First-principles data

At the r2SCAN+rVV10 level, one Ni atom on free-standing monolayer h-BN with a four-atom hole (one N and its three neighbours) (at the transition state for passing through) shows a distance from the sheet's mid-plane of 0.00 Å, a Bader charge of Ni of 1.03 e, a Hirshfeld moment of Ni of 0.54 μB, a net spin moment of 2 μB, a shortest Ni-N distance of 1.71 Å and a deformation energy of the sheet of 1.00 eV.
According to DFT-r2SCAN, a surplus Ru atom in BPSG with three B and two P atoms per 14 Si atoms (charge: 0, configurational average over supercells) (remark: not checked against measurements; the glass is a bond-switching model) has a barrier to migrate 10 Å from its lowest site of 1.84 eV.
At the r2SCAN+rVV10 level, interstitial P in cristobalite-like GeSe2 (I-42d) (remark: the spin is unsure; a lower state may be missing) shows a unpaired electrons (charge +1) of 0.0, a unpaired electrons (charge 0) of 1, a unpaired electrons (charge -1) of 0.0 and a local moment on the P atom (charge 0, in its PAW sphere) of 0.03 μB.
At the r2SCAN+rVV10 level, a freestanding (011)-oriented HfO2 thin film 8 cation layers thick, cut from the ferroelectric orthorhombic Pca2_1 phase (polar axis [001], Cl-substituted surfaces, 1 O per 37 Å² on each face exchanged for 2 Cl apiece) (remark: not checked against measurements; it may have no barrier to the lower form; only metastable) shows a mean cation Bader charge in cation layer 1 (counted from the polarization's positive face) of 2.57 e, a mean cation Bader charge in cation layer 2 (counted from the polarization's positive face) of 2.64 e, a mean cation Bader charge in cation layer 3 (counted from the polarization's positive face) of 2.66 e, a mean cation Bader charge in cation layer 4 (counted from the polarization's positive face) of 2.66 e, a mean cation Bader charge in cation layer 5 (counted from the polarization's positive face) of 2.66 e and a mean cation Bader charge in cation layer 6 (counted from the polarization's positive face) of 2.66 e.
According to a collision-limit estimate on ωB97M(2)//PBE0-D3(BJ), the gas-phase reaction Ag(tfac) → Ag + tfac (tfac: trifluoroacetylacetonato) (remark: not checked against measurements) has a log10 of an upper bound on the high-pressure rate constant in s⁻¹ (200 °C) of -11.9, a log10 of an upper bound on the high-pressure rate constant in s⁻¹ (300 °C) of -6.9 and a log10 of an upper bound on the high-pressure rate constant in s⁻¹ (400 °C) of -3.4.
At the ωB97X-D3(BJ) level, gaseous RhH(chd)⁻ (doublet, anion of: (1,3-cyclohexadiene)hydridorhodium) shows a Hirshfeld charge on the Rh atom of -0.01 e, a Hirshfeld charge on the lone H on the central Rh of -0.27 e, a Hirshfeld charge on the 1,3-cyclohexadiene ligand of -0.72 e, a Hirshfeld spin population on the Rh atom of 0.83, a Hirshfeld spin population on the lone H on the central Rh of 0.01 and a Hirshfeld spin population on the 1,3-cyclohexadiene ligand of 0.15.
At the DFT-r2SCAN level, Pca21-phase ZrO2 doped with 6.25% Ga and 6.25% Sc (cation-site basis) and containing 3.12% compensating O vacancies (O-site basis) (zero stress, single Zr28Ga2Sc2O62 SQS cell, homogeneous polarization switching with polar and spacer layers interchanged) (remark: the same calculation in r2SCAN+rVV10 missed its lab check; the polar phase is strongly distorted; real films switch at far lower fields) shows an intrinsic coercive field from the path's steepest slope (forward) of 8.2 MV/cm and an intrinsic coercive field from the path's steepest slope (backward) of 3.0 MV/cm.
At the transition-state theory on r2SCAN+rVV10 (no better than guessing on published processes) level, the initial uptake of tricarbonyl(trimethylenemethane)ruthenium after the inhibitor 3-hexyne (100 Pa; a full layer wherever it stays) on clean (0001) surface of ruthenium in comparison with amorphous Ta2O5 bearing 4.7 OH per square nanometer (P_prec = 10 Pa) (remark: this method missed its lab check on sticking probabilities; first steps on ideal surfaces, not a film's selectivity; one patch of a glass that a learned potential made; the limits are for a further step that takes 1 s or no time; the slab has a lower form; this approach missed its lab check on selectivity; uptake on Ru(0001) is rough; uptake on Ta2O5 may be too low) shows a lower limit of log10 of the uptake rate on Ru(0001) over that on Ta2O5 (150 °C) of -14.5, a lower limit of log10 of the uptake rate on Ru(0001) over that on Ta2O5 (250 °C) of -11.8, a lower limit of log10 of the uptake rate on Ru(0001) over that on Ta2O5 (350 °C) of -10.0, a upper limit of log10 of the uptake rate on Ru(0001) over that on Ta2O5 (150 °C) of -13.3, a upper limit of log10 of the uptake rate on Ru(0001) over that on Ta2O5 (250 °C) of -8.3 and a upper limit of log10 of the uptake rate on Ru(0001) over that on Ta2O5 (350 °C) of -5.6.
According to DFT-r2SCAN, wurtzite GaN with 4.17% Sr and 4.17% Hf on the cation sublattice (0 GPa, Ga44Sr2Hf2N48 quasirandom supercell, single configuration, one polar domain) (remark: not checked against measurements) has an elastic constant C11 of 320 GPa, an elastic constant C12 of 130 GPa, an elastic constant C13 of 102 GPa, an elastic constant C33 of 335 GPa and an elastic constant C44 of 86 GPa.
At the scalar-relativistic r2SCAN level, an isolated pair of neutral Si and Bi atoms (lowest electronic state found, positive if the Bi end is positive) shows a dipole moment (0.6 Å apart) of 1.46 D, a dipole moment (0.7 Å apart) of -0.13 D, a dipole moment (0.8 Å apart) of 2.01 D, a dipole moment (0.9 Å apart) of 2.02 D, a dipole moment (1 Å apart) of 1.56 D and a dipole moment (1.1 Å apart) of 1.13 D.
At the LAK level, F_O in a stack of (001)-oriented m-HfO2 between (001)-oriented Ti3AlC electrodes (at interface 1, 2.7 Å away from the last atomic plane of the electrode, bonded to 2×Hf and 1×Ti, 7.5×10¹³ cm⁻²) (remark: one site in one model; the defect moves or rebonds away from this site; only its sign was checked against measurements) shows a shift of the electron barrier (positive if the effective work function rises) of 0.08 eV.
According to LAK on r2SCAN geometries, an O atom (bonded to 2 In, 1 Ga and 1 Zn; 3.86 Å from the defect) at an O vacancy (charge +2; the missing O was bonded to 4 In; nearest metals In at 2.2 Å, In at 2.4 Å, In at 2.4 Å, In at 2.4 Å and Zn at 3.6 Å) in amorphous In-Ga-Zn oxide (In:Ga:Zn = 5:1:3) (remark: such values missed their lab check; a learned potential made the glass) has a quadrupole coupling C_Q of ¹⁷O of -2.45 MHz.